DFT results

According to PET-OMat-S (machine-learned potential), Ni9Ga2Ge in P-3m1 has an E_form of -0.29 eV per atom.
At the DFT (LDA) level, Ca3Hg2Ga in P4/mmm shows an E_form of -0.63 eV per atom.
At the SevenNet-0+D3(BJ) (machine-learned potential) level, LuSbI6 in C2 shows an E_form of -1.22 eV per atom.
According to PET-OMat-S (machine-learned potential), CsYSeTe in R3m has an E_form of -1.57 eV per atom.
At the AM05 level, ScPt2In in I-4m2 shows an E_form of -0.86 eV per atom.
At the rVV10 level, LaAuAlSi2 in I4mm shows an E_form of -0.46 eV per atom.
According to LAK, SnGeTiO6 in P312 has an E_form of -2.37 eV per atom.
At the DFT-r2SCAN level, SrMgTi2N4 in P4mm shows an E_form of -1.41 eV per atom.